DFT results

## Al1 N2 Ti1 (No. 141), Cd substitutional on Ti, an ordered alloy
RPBE on r²SCAN geometries results
remark: not checked against measurements
defect formation energy of dissolved Cd, chemical potentials fixed by bulk Cd and bulk Ti: 5.51 eV

## [Ti(C4H5O6)(OH)2(H2O)2]⁺ in aqueous solution, octahedral, singlet, ligand bound by 1 alcohol O and 1 alcohol OH, protonated at carboxyl O ×2 and coordinated alcohol O; ligand, in any protonation state: L-tartrate
ωB97M-V/SMD//B3LYP-D4 with 12 explicit outer waters results
net IAO charge on the outer-sphere waters: 0.57 e

## 4H-silicon carbide (No. 186), Pd substitutional on C, 4H polytype, hexagonal (h) C site, neutral, averaged over directions
HSE06 (partly with r²SCAN force constants) + T-matrix and Boltzmann transport results
remark: the same calculation in r2SCAN missed its lab check; from a small supercell, whose images affect the defect strongly
defect concentration giving Δκ_L/κ_L,0 = −10% at 300 K: 1.1e+18 cm^-3
defect concentration giving Δκ_L/κ_L,0 = −50% at 300 K: 2.7e+19 cm^-3

## reaction SiH3CH3* → SiH2CH3* + H* on Si-terminated CoSi2(111) precovered with 3.6 CO per nm², 1.12 nm² cell
r²SCAN+rVV10//rev-vdW-DF2 results
remark: the same calculation in rev-vdW-DF2 missed its lab check on clean surfaces' barriers; any barrier to entering the layer is left out
transition-state energy relative to the gas-phase reactant: 0.16 eV

## N2H4* + F* → NH2NH* + HF* step on the (111) surface of Pt
optB88-vdW//rev-vdW-DF2 results
remark: not checked against measurements
Δ_rE for separately adsorbed species: -0.42 eV

## amorphous HfO2 with 6.7 F atoms/nm², F atom (bonded to C; one of 6 alike) of intact adsorbed hexafluoroacetylacetone (enol), coverage 0.84 per nm²
PBEsol ΔSCF on r²SCAN+rVV10 geometries results
remark: its lab check passed, but had no case like this; one small patch, and a learned potential made the glass; the surface is metastable, as it has a lower form; a bond of the surface opens
E_B(F 1s) (adsorbate-free surface E_vac = 0, calibrated to one experimental line): 693.53 eV

## the reaction Mo(PhEt)2* → Mo(PhEt)* + PhEt* on Mo(110) precovered with 9.1 O per nm², 1.75 nm² cell, PhEt: ethylbenzene
optB88-vdW//rev-vdW-DF2 results
remark: the same calculation in rev-vdW-DF2 missed its lab check on clean surfaces' barriers; the path may rise further; any barrier to entering the layer is left out; only an estimate, as no saddle converged
transition-state energy relative to the gas-phase reactant: -0.81 eV

## otherwise hydrogen-covered silicon (110) surface, reaction SiH2Cl2(g) → SiHCl2* + H* (dissociative adsorption) at two top atoms that face each other across a trough (bare Si and bare Si), 1.25 nm² cell
HSE06-D3(BJ)//r²SCAN+rVV10 results
remark: not checked against measurements
reactant adsorption energy (negative if bound): -0.46 eV
E(product) − E(separated reactants): -2.54 eV

## PtAl2 (platinum dialuminide) (No. 225), Ge substitutional on Pt
PBEsol on r²SCAN geometries results
remark: not checked against measurements
defect formation energy of dissolved Ge, chemical potentials fixed by bulk Ge and bulk Pt: 1.85 eV

## single copper adatom on silver (111) subjected to 1.5% in-plane biaxial compression
GGA-PBEsol results
remark: not checked against measurements
hopping barrier along the easiest diffusion direction: 0.082 eV

## reaction Hf(CH3)2Cp2(g) + 2 SiH2Cl2(g) → HfSi(s) + 2 CpH(g) + SiHCl3(g) + 1/2 C2H4(g) + CH4(g) + HCl(g)
r²SCAN+rVV10//rev-vdW-DF2 results
remark: this method missed its lab check, putting depositions too far uphill
electronic energy change of the reaction, ΔE: 1.48 eV
reaction free energy at 200 °C with each gas at 1 bar: -0.05 eV
reaction free energy at 300 °C with each gas at 1 bar: -0.38 eV
reaction free energy at 400 °C with each gas at 1 bar: -0.69 eV

## aqueous oxidation of the Si-Si bond of SiH2-SiH2 in the ring SiH2(SiH2)4 (a cluster model of amorphous silicon) by H2O2, 3 further explicit waters, etchant at 1 mol/L, multistep oxidation
ωB97M-V/C-PCM//B3LYP-D4 results
remark: this method missed its lab check
largest free energy barrier at 25 °C measured from the reactants or any preceding minimum: 139.7 kJ/mol
base-10 logarithm of the per-bond Eyring rate in s⁻¹ at 25 °C and an etchant concentration of 1 mol L⁻¹: -11.7